Calculated properties

ZrNb3C3 (R3m), at 3 GPa | DFT (r2SCAN) | average volume per atom: 12.8 Å³/atom
CoPt4Ni (P4/mmm, tetragonal), +0.75% uniaxial strain along [100] | PBEsol+DMFT | maximum PM-phase persistent d-shell moment: 1.329 μ_B | max. d-shell μ_inst: 1.803 μ_B | quasiparticle mass renormalisation: 2.103
Pt4P3N5 (R3, rhombohedral) | MACE-MPA-0 (machine-learned potential) | G_VRH: 39.97 GPa | polycrystalline Young's modulus (Hill): 107.6 GPa | highest zone-center phonon frequency of the computed cell: 1356 cm^-1 | mixing energy relative to PtN2 and PtP2 in the Pa-3 structure: 102.2 meV per atom | ν (Hill average): 0.346 | longitudinal acoustic velocity (polycrystalline average): 4.041 km/s
YScAg4 (C2/m, monoclinic), +0.5% biaxial strain in the (010) plane | SevenNet-0 (machine-learned potential) | average volume per atom: 20.6 Å³/atom